First-principles data

When a surface Hf atom (bonded to 5 O, and to P of the adsorbate; 0.9 Å below the adsorbate-free surface's top heavy atom) beside intact adsorbed PH3 on clean m-HfO₂(001) (areal coverage of 0.95 per square nanometer) is calculated with r2SCAN ΔSCF on r2SCAN+rVV10 geometries (remark: its lab check passed, but had no case like this; the surface is metastable, as it has a lower form; less sure for a transition metal in a compound), the Hf 4f7/2 core-level shift with respect to the substrate line is -0.05 eV, the initial-state contribution to the substrate-referenced hafnium 4f7/2 binding-energy shift is -0.13 eV and the final-state relaxation term in BE(Hf 4f7/2) − BE(substrate Hf 4f7/2) is 0.08 eV.